Simulation summary

* (101) face of alpha-cristobalite SiO2 carrying 4.9 hydroxyls per square nanometre as single silanols, surface O atom (bonded to H and Si, and to Al of the adsorbate; 0.1 Å below the adsorbate-free surface's top heavy atom) beside the adsorbed product of the step O-AlMe(OiPr)* + O3 → O-AlMe(OCMe2-OOOH)* (earlier: AlMe2(OiPr) monomer binds at O-H and loses Me as CH4), adsorption density 0.61 nm⁻²: r2SCAN on r2SCAN+rVV10 geometries (remark: the product may have lower forms) Bader charge of O (ground state) -1.54 e, Bader charge of O (with the core hole, counting its charge) -0.96 e